First-principles data

An isolated sheet of InGa2TeSe2 (uniaxial ΔL/L0 = +2% along the in-plane direction orthogonal to a shortest lattice vector) was studied in r²SCAN, where its electron effective mass m* equals 0.17 m_0.
monoclinic PtSi2O4 (P2_1/c, No. 14) (-1% uniaxial deformation along [100]) was studied in rev-vdW-DF2, where its electron effective mass m* equals 0.67 m_0.
rhombohedral ZnB2GeO6 (R-3, No. 148) was studied in r²SCAN, where its electron effective mass m* equals 0.60 m_0.
Within optB88-vdW, cubic barium titanate (Pm-3m, No. 221) is found to have an electron effective mass m* of 0.58 m_0. In experiments on BaTiO3 (phase not stated), the electron mass is 10 m_e (smallest effective mass, slightly oxygen-deficient).
triclinic C22H32Se4 (P-1, No. 2) (cell parameters taken from C22H32S4) was studied in HSE06+D3(BJ) (remark: doubtful), where its electron effective mass m* equals 4.00 m_0.
Within r²SCAN+rVV10, NiTa2Cl12 (P-1) (remark: doubtful) is found to have an electron effective mass m* of 3.92 m_0.
monoclinic AlAsSe (P2_1/m, No. 11) was studied in r²SCAN+D3(BJ), where its electron effective mass m* equals 0.28 m_0.
monoclinic Ca2YRuO6 (calcium yttrium ruthenium oxide) (C2/m, No. 12) was studied in r²SCAN (remark: not the ground state), where its electron effective mass m* equals 0.95 m_0.
Within GGA-PBEsol, monoclinic Ga2AlBN4 (Pm, No. 6) is found to have an electron effective mass m* of 0.31 m_0.
Within r²SCAN, rhombohedral nickel titanate (NiTiO3) (R3, No. 146) is found to have an electron effective mass m* of 4.16 m_0.
Within r²SCAN+D3(BJ), orthorhombic copper metasilicate (CuSiO3) (Pmma, No. 51) (biaxially strained by -0.8% in the (001) plane) (remark: not the ground state; doubtful) is found to have an electron effective mass m* of 2.35 m_0.
monoclinic C18H12N2O2 (C2, No. 5) was studied in HSE06+D3(BJ), where its electron effective mass m* equals 3.46 m_0.
Within HSE06+D3, hexagonal Ga2ScB3N6 (P-62m, No. 189) (cell parameters taken from Ga2AlB3N6) (remark: doubtful) is found to have an electron effective mass m* of 1.35 m_0.
monoclinic CCl3F3Sn (C2/m, No. 12) was studied in r²SCAN+rVV10+SOC (remark: doubtful), where its electron effective mass m* equals 2.36 m_0.
Within GGA-PBEsol, orthorhombic Cs2PdS2 (cesium palladium sulfide) (Cmc2_1, No. 36) is found to have an electron effective mass m* of 0.95 m_0.
cubic calcium indate (CaIn2O4) (Fd-3m, No. 227) was studied in BEEF-vdW, where its electron effective mass m* equals 0.31 m_0.
Within r²SCAN, tetragonal SrSnHf2O6 (strontium tin hafnium oxide) (P4/mmm, No. 123) (remark: doubtful) is found to have an electron effective mass m* of 0.84 m_0.
ZrSSe (Pmn21) was studied in optB86b-vdW, where its electron effective mass m* equals 0.65 m_0.
monoclinic Si2H2Cl4 (P2_1/c, No. 14) (+1.5% uniaxial deformation along [001]) was studied in rVV10 (remark: doubtful), where its electron effective mass m* equals 1.86 m_0.
Within GGA-PBEsol, hexagonal lanthanum yttrium oxide (LaYO3) (P-6m2, No. 187) is found to have an electron effective mass m* of 0.52 m_0.
monoclinic magnesium metasilicate (MgSiO3) (P2_1/c, No. 14) (biaxially strained by +2% in the (100) plane) was studied in r²SCAN+D3(BJ), where its electron effective mass m* equals 0.44 m_0.
hexagonal NaLiB2C2 (P-6m2, No. 187) (+3% strain along the [0001] axis, no transverse cell relaxation) was studied in r²SCAN, where its electron effective mass m* equals 1.14 m_0.
Within HSE06+D3(BJ), CH3Cl (P21/c) is found to have an electron effective mass m* of 2.09 m_0.
Within N12-SX, orthorhombic Tl3AgH4 (thallium silver hydride) (Imm2, No. 44) (cell parameters taken from Cs3AgH4) is found to have an electron effective mass m* of 0.52 m_0.
Within GGA-PBEsol, 4H-zinc sulfide (P6_3mc, No. 186) (shear strain of +1.8% between the [0001] and [1-100] directions) is found to have an electron effective mass m* of 0.17 m_0. In experiments on unstrained ZnS (phase not stated), the electron mass is 0.28 m_e (300 K).
Within r²SCAN, monoclinic BaBiAlS4 (barium bismuth aluminum sulfide) (C2/m, No. 12) (remark: doubtful) is found to have an electron effective mass m* of 0.48 m_0.
Within HSE06+D3, monoclinic InSH (Pm, No. 6) (-2% uniaxial deformation along [001]) is found to have an electron effective mass m* of 0.32 m_0.
Within MS0, cubic Lu2Zr2S7 (lutetium zirconium sulfide) (Fd-3m, No. 227) is found to have an electron effective mass m* of 0.36 m_0.
Within SG4, triclinic C20H10N4O2 (P-1, No. 2) is found to have an electron effective mass m* of 2.14 m_0.
rhombohedral H4SnNI3 (R3, No. 146) was studied in HSE, where its electron effective mass m* equals 0.50 m_0.
tetragonal LiMgAsO4 (I-4, No. 82) was studied in GGA-PBEsol, where its electron effective mass m* equals 0.50 m_0.
monoclinic disodium cyanamide (Na2CN2) (C2/m, No. 12) (biaxially strained by +2% in the (001) plane) was studied in GGA-PBEsol, where its electron effective mass m* equals 0.74 m_0.